zinc-blende GaAs (space group F-43m), Si on Ga's site next to a vacancy of Ga, charge -1, spin 1/2, about C1 symmetry, nucleus: As with 4 Ga at 2.45 to 2.47 Å, 4.09 Å from the atom with the most spin
functional: r²SCAN on HSE06 geometries
arsenic-75 quadrupolar coupling constant C_Q: 9.59 MHz
∫(ρ↑ − ρ↓) dV over the atom's Voronoi cell: 0.035 electrons